| Crystal | Symmetry | System | observed | Theory | Remark | Result |
|---|---|---|---|---|---|---|
| CoPtZn₂ | No. 225 | Cu_Zn, substitution level 1/16 | - | HISS | doubtful | spin polarisation near the Fermi level -6.81 %; cell spin magnetic moment 13.46 μ_B; largest local magnetic moment (spin contribution) 1.859 μ_B |
| K₂TiF₅(100) slab | No. 71 | film thickness 9.9 Å | - | HSE | - | calculated band gap Eg 2.37 eV |
| CoFe | Pm-3m | (110) surface, 5.9 Å film | - | GGA-PBEsol | - | net spin moment 2.24 μB per atom |
| Ti6Cr2C3N5 | P1 | - | - | HSE | - | DOS within ~0.4 eV of EF 0.172 states/eV per atom; spin polarisation near the Fermi level -41.52 %; largest local magnetic moment (spin contribution) 2.306 μ_B |
| ordered WSe₀.₅Te₁.₅ | - | Cl_Te (site 1 of 3) in a sheet, substitution level 1/18 | - | GGA-PBEsol | doubtful | work function Φ 3.41 eV |
| palmierite-type Sr₃V₂O₈ | - | - | optical gap 3.85 eV (rhombohedral, fundamental absorption boundary, optical absorption) | DD-r2SCANH | - | calculated maximum bandgap in the neighbourhood of the Fermi energy 6.627 eV; calculated energy gap between occupied and unoccupied states 6.627 eV |
| BaCuSi₂P₃ | No. 11 | Pb_Si, substitution level 1/8 | - | r²SCAN | - | energy of substitution 1.61 eV |
| Sc₂Co₂Si(010) slab | No. 15 | film thickness 10.0 Å | - | r²SCAN | - | surface formation energy 1.83 J/m^2 |